First-principles data

Crystal & Case & Method & Remark & Result \\
\hline
MoS$_2$ (6 layers, stacked AbA BcB CaC AbA BcB CaC) & registry given bottom first, anions in caps & optB86b-vdW & not checked against measurements & V_2 − V_1 (mean electrostatic potential at each layer's atoms, layers numbered from the bottom) -50.2 mV; V_3 − V_2 (mean electrostatic potential at each layer's atoms, layers numbered from the bottom) -59.3 mV; V_4 − V_3 (mean electrostatic potential at each layer's atoms, layers numbered from the bottom) -59.4 mV; V_5 − V_4 (mean electrostatic potential at each layer's atoms, layers numbered from the bottom) -59.5 mV; V_6 − V_5 (mean electrostatic potential at each layer's atoms, layers numbered from the bottom) -66.5 mV \\
amorphous In-Ga-Zn-O (In:Ga:Zn = 2:1:2) & O atom (bonded to 3 In and 1 Ga at 1.95 to 2.34 Å), quenched, defect-free, sample ID 2 & LAK on r2SCAN geometries & such values missed their lab check; a learned potential made the glass & ¹⁷O QCC (C_Q) -1.06 MHz \\